r2SCAN meta-GGA predicts that an O atom (bonded to 2 Ga and 1 Zn at 1.84 to 2.16 Å) in amorphous Ga-Zn mixed oxide with a molar Ga-to-Zn ratio of 5:1 (sample 7, generated by quenching, no defect introduced) (remark: such values missed their lab check; a learned potential made the glass) has a ¹⁷O C_Q of 5.73 MHz and an electric-field-gradient (EFG) asymmetry η of 0.07. HSE06 on r2SCAN geometries gives an O atom (bonded to 2 Ga and 1 Zn at 1.85 to 2.12 Å) in non-crystalline In–Ga–Zn oxide with [In]:[Ga]:[Zn] = 1:3:6 (sample 8, generated by quenching, no defect introduced) (remark: such values missed their lab check; a learned potential made the glass) a ¹⁷O C_Q of 4.61 MHz. LAK on r2SCAN geometries gives an O atom (bonded to 4 In; 3.36 Å from the defect) at an O vacancy holding two H (charge +2; as one H on metal and a hydroxyl; the missing O was bonded to 2 In and 2 Zn; nearest metals Zn at 1.9 Å, In at 2.1 Å, Zn at 2.6 Å, In at 3.0 Å and In at 3.6 Å) in amorphous In-Zn mixed oxide with a molar In-to-Zn ratio of 1:1 (remark: such values missed their lab check; a learned potential made the glass) a ¹⁷O C_Q of -2.22 MHz. LAK on r2SCAN geometries gives an O atom (bonded to 2 In, 1 Ga and 1 Zn; 2.88 Å from the defect) at an O vacancy holding one H (charge -1; as H on metal; the missing O was bonded to 1 In and 2 Ga; nearest metals In at 1.8 Å, Ga at 1.8 Å, Ga at 2.4 Å, Zn at 2.8 Å and In at 2.9 Å) in non-crystalline In–Ga–Zn oxide with [In]:[Ga]:[Zn] = 2:3:1 (remark: such values missed their lab check; a learned potential made the glass; metals trap two of the electrons, and in HSE06 such forms are almost never as stable as charge +1) a ¹⁷O C_Q of -1.63 MHz. HSE06 on r2SCAN geometries predicts that an O atom (bonded to 2 Ga and 1 Zn at 1.83 to 1.98 Å) in non-crystalline In–Ga–Zn oxide with [In]:[Ga]:[Zn] = 1:2:1 (sample 8, generated by quenching, no defect introduced) (remark: such values missed their lab check; a learned potential made the glass; the sign means little, as η is near 1) has a ¹⁷O C_Q of -5.63 MHz. r2SCAN meta-GGA gives an O atom (bonded to 3 In and 1 Ga; 2.97 Å from the defect) at an O vacancy holding one H (charge -1; as H on metal; the missing O was bonded to 2 In and 2 Ga; nearest metals Ga at 1.8 Å, In at 2.3 Å, In at 2.6 Å, Ga at 3.4 Å and Ga at 3.5 Å) in amorphous In-Ga mixed oxide with a molar In-to-Ga ratio of 3:1 (remark: such values missed their lab check; a learned potential made the glass; the structure isn't a minimum in HSE06; it may ionize in a larger cell; metals trap two of the electrons, and in HSE06 such forms are almost never as stable as charge +1; includes a lasting rearrangement of the glass; the sign means little, as η is near 1) a ¹⁷O C_Q of -2.99 MHz and an electric-field-gradient (EFG) asymmetry η of 0.99. HSE06 on r2SCAN geometries predicts that an O atom (bonded to 2 Ga and 1 Zn; 2.63 Å from the defect) at an O vacancy with one H 4.6 Å away (charge +1; as H on metal; the missing O was bonded to 1 In and 3 Zn; the metals nearest to the vacant site are Zn at 1.9 Å, Zn at 2.3 Å, In at 2.6 Å, Zn at 2.9 Å and Ga at 3.2 Å) in a-InGaZnO4 obtained at a quenching rate of 270 K ps⁻¹ (remark: such values missed their lab check; a learned potential made the glass; includes a lasting rearrangement of the glass) has a ¹⁷O C_Q of 6.10 MHz. r2SCAN meta-GGA gives an O atom (bonded to 1 Ga and 3 Zn; 2.88 Å from the defect) at an O vacancy (charge +2; the missing O was bonded to 2 In and 2 Zn; nearest metals In at 2.1 Å, Zn at 2.4 Å, In at 2.6 Å, Zn at 2.8 Å and Zn at 2.8 Å) in non-crystalline In–Ga–Zn oxide with [In]:[Ga]:[Zn] = 5:1:3 (remark: such values missed their lab check; a learned potential made the glass; includes a lasting rearrangement of the glass) a ¹⁷O C_Q of -1.35 MHz and an electric-field-gradient (EFG) asymmetry η of 0.36.